At the r2SCAN meta-GGA level, Sc2Pt2Ga3Al (Cm) shows a L* value of 77, a CIE 1976 a* coordinate of 2, a yellowness (b*) of 3 and a C*ab of 4.
At the r2SCAN meta-GGA level, vanadium gallium carbide (V4GaC2) (Cmcm) shows a C 2p orbital occupancy per atom of 3.3 and a centroid of the occupied C 2p PDOS (EF = 0) of -4.43 eV.
According to r2SCAN meta-GGA, the Hf-Co-Pd compound HfCoPd2 (P4/mmm) has a magnetization M of 0.00 μB/atom.
According to HSE06 hybrid DFT, C6H14N8O2 (C2/c) has a computed band gap Eg of 6.51 eV.
According to r2SCAN meta-GGA, the Y-Pt-Bi compound YPt10Bi (Pmmm) has an interband imaginary permittivity ε″ at 3 eV of 15 and an interband imaginary permittivity ε″ at 5 eV of 6.2.
According to r2SCAN+rVV10, Ba2SiSe4 (P21/c) has an E above hull of 25 meV per atom, a cohesive energy of 4.56 eV/atom and a ρ_calc of 4.87 g/cm3. When Ba2SiSe4 (monoclinic, P21/m) is measured, the density is 4.9 g/cm³ (calculated from X-ray cell).
At the r2SCAN meta-GGA level, SrCoRhAs2 (I-4m2) shows an abs(CQ) for Co of 10.0 MHz, a highest nuclear quadrupole resonance frequency of cobalt of 2.15 MHz, an electric field gradient Vzz at Rh of 1.49 ×10²¹ V/m², a η of the EFG at Rh of 0.08, an electric field gradient Vzz at As of 2.76 ×10²¹ V/m² and a η of the EFG at As of 0.12.
According to r2SCAN+rVV10, La6Si2Te3S (C2/m) has an average interband contribution to Im(ε) in the 800–2500 nm range of 5.8.
At the r2SCAN+rVV10 level, francium manganese hydride (Fr3MnH5) (I4/mcm) shows an effective mass of holes in the a–b plane of 0.70 mₑ and a hole effective mass along the c axis of 0.63 mₑ.
According to r2SCAN meta-GGA, the La-Pt-Cu compound La2PtCu3 (Fmmm) has a volume of 21.1 Å^3/atom.
At the r2SCAN+rVV10 level, potassium manganese vanadium telluride (KMnVTe3) (P21/m) shows a magnitude of the Mn spin magnetic moment with spin-orbit coupling of 4.11 μB and a magnitude of the V spin magnetic moment with spin-orbit coupling of 2.07 μB.
According to r2SCAN meta-GGA, the Li-Mg-Au-Cd compound Li2Mg3Au2Cd (P-4m2) has a computed E_gap with SO coupling of 0.00 eV.
At the r2SCAN meta-GGA level, Sc2Ni3Rh3 (Pmmm) shows a B0 of 174 GPa.
At the r2SCAN meta-GGA level, the Hf-Fe-Ga compound Hf2Fe3Ga4 (Fmmm) shows a D(EF) with spin-orbit interaction of 0.34 per eV per atom.
According to r2SCAN meta-GGA, calcium manganese sulfide (CaMn4S8) (R-3m) has an avg. Bader charge (Ca) of 1.46 e, an avg. Bader charge (Mn) of 1.34 e and an avg. Bader charge (S) of -0.85 e.
According to r2SCAN meta-GGA, Mn4GaSiC2 (P-6m2) has a fractional change in magnetic moment per fractional change in volume of 0.95 and a hydrostatic bulk modulus of 177 GPa.